compound & case & theory & remark & ¹⁷O isotropic hyperfine coupling constant [MHz] & ¹⁷O anisotropic hfi parameter (A∥ − a)/2 [MHz] & quadrupolar coupling constant χ of oxygen-17 [MHz] & spin density integrated over the atom's Voronoi cell [electrons] \\
\hline
low quartz (SiO2) & N–Li defect pair (N_O–Li_i), charge -1, spin 1/2, about C1 symmetry, nucleus: O with 2 Si at 1.60 to 1.66 Å, 1.66 Å from the atom with the most spin & DD-PBE0 on HSE06 geometries & this charge is never the stable one & -71.1 & -3.36 & -5.94 & 0.034 \\